r2SCAN run on trigonal NaYCd2S4 [P-3m1], temperature: 300 finished: κ_L along c at 300 K (r2SCAN-BTE) = 1.95 W m-1 K-1
r2SCAN run on tetragonal ordered Ge0.75Si0.25 [I-42d], (1 1 6) facet (remark: may be polar) finished: specific surface energy = 1.2 J m⁻²
r2SCAN run on triclinic NiGa12O19 [P1] finished: mean atomic volume = 10 Å3/atom
r2SCAN+rVV10 run on monoclinic Ba2Sr2AsPH2 [P2_1] finished: mean atomic volume = 27 Å3/atom